DFT results

NiTi6N4 (space group Cmcm) by r²SCAN => magnetic moment per atom 0.0 μB per atom